DFT results

Li$_{6}$PBi [P-6m2], (0001)-plane biaxial strain: -0.75% / DFT (PBE) / unit cell dimension a 4.509 Å / lattice parameter c 8.070 Å / density 3.291 g/cm³ / average nearest-neighbor distance 2.558 Å / minimum distance from P to its nearest neighbors 2.574 Å / distance from P to its farthest first-shell neighbor 2.880 Å